Crystal	Symmetry	Case	Method	Remark	Result
tetragonal Mo2RuAl5	P4/mmm, no. 123	Pd incorporated on the Ru sublattice (Pd_{Ru}), sublattice concentration 1/4	v2-sregTM	-	average DOS within approximately ±0.4 eV of the Fermi level 0.597 states/eV per atom
orthorhombic LaIrIn4	Pmma, no. 51	neutral Ir vacancy (V_{Ir}), 24 atoms per supercell	optB88-vdW	doubtful: the average over energy may be far from the value at the Fermi level itself, and can even change the other way	average DOS within approximately ±0.4 eV of the Fermi level 0.432 states/eV per atom
orthorhombic ZrFeNi2Pd2	Imm2, no. 44	-	r2SCAN meta-GGA	-	average DOS within approximately ±0.4 eV of the Fermi level 0.805 states/eV per atom; spin polarization near the Fermi level -53.59 %; maximum site-projected spin moment 3.141 μ_B
hexagonal PtSe	P6_3/mmc, no. 194	-	DFT (PBEsol)	-	average DOS within approximately ±0.4 eV of the Fermi level 0.549 states/eV per atom
monoclinic WAl4	Cm, no. 8	Sb incorporated on the W sublattice (Sb_{W}) (11-fold site), sublattice concentration 1/6	r2SCAN meta-GGA	-	average DOS within approximately ±0.4 eV of the Fermi level 0.272 states/eV per atom
Au8Ge	I4/mmm	-	DFT-LDA	-	average DOS within approximately ±0.4 eV of the Fermi level 0.337 states/eV per atom
tetragonal cobalt distannide	I4/mcm, no. 140	Pt incorporated on the Sn sublattice (Pt_{Sn}), sublattice concentration 1/16	r2SCAN+SOC	-	average DOS within approximately ±0.4 eV of the Fermi level 0.614 states/eV per atom
Y4CuIn	P21/m	Sc substituting for Y (12-fold site), 1 in 16	DFT-LDA	-	average DOS within approximately ±0.4 eV of the Fermi level 1.069 states/eV per atom
monoclinic In4GaTe3Se2	C2/m, no. 12	neutral Ga-on-In antisite defect (Ga_{In}) (site 1 of 2), 30 atoms per supercell	MS-PBEl	-	average DOS within approximately ±0.4 eV of the Fermi level 0.423 states/eV per atom
A15 niobium-tin	-	Ta incorporated on the Nb sublattice (Ta_{Nb}), sublattice concentration 1/24	N12	doubtful: the cells may differ in a second way, such as a distortion that only some of them made, so their differences needn't come from the stated change	average DOS within approximately ±0.4 eV of the Fermi level 1.153 states/eV per atom
tetragonal Co4Pt5Cu	P4/mmm, no. 123	-	HSE06 hybrid DFT	doubtful: it relaxed to a cell whose proportions differ from the given one's by over 8%	average DOS within approximately ±0.4 eV of the Fermi level 0.322 states/eV per atom; spin polarization near the Fermi level -33.13 %; maximum site-projected spin moment 2.478 μ_B
hexagonal CaY2Cu6	P6/mmm, no. 191	-	OFR2	-	average DOS within approximately ±0.4 eV of the Fermi level 0.579 states/eV per atom